Within optB88-vdW, Se substituting for O (site 3 of 3) in ZrMo2O8 in C2/m (1 in 48) (remark: doubtful: it includes the strain energy of another functional's geometry) is found to have a substitution energy of 3.62 eV.